Calculated properties

V3Al in Pm-3n, No. 223; AM05; density of states within about 0.4 eV of the Fermi level: 1.489 states/eV per atom
SrCo2Ga2 in Fddd, No. 70; MACE-MPA-0 (machine-learned potential); volume: 18.9 Å³/atom
chalcopyrite AIS in I-42d, No. 122; GGA-PBEsol; energy of formation: -0.43 eV/atom
Zr4MnFe3 in P4/mmm, No. 123; PBEsol+DMFT; largest lasting moment of a d shell in the paramagnet: 0.510 μB; largest instantaneous moment of a d shell: 1.920 μB; mass enhancement of the quasiparticles: 1.455